DFT results

Compound, Theory, W–Si internuclear separation for the new bond in the first-listed product [Å], MBO of the newly formed W–Si bond in product 1, Hirshfeld charge of W in the first product [e], r_Si–Cl (new bond in product 2) [Å], MBO(Si–Cl) for the new bond in the second product, Si Hirshfeld charge (product 2) [e]
reaction of WOCl4 with Si2Cl6 to form WO(SiCl3)Cl3 and SiCl4 in the gas phase, ωB97X-D3(BJ), 2.57, 0.83, 0.58, 2.02, 1.25, 0.34